Computed values

Within r2SCAN+rVV10, Ba3LaO4 (R-3m) is found to have a volume of 19.7 Å³/atom.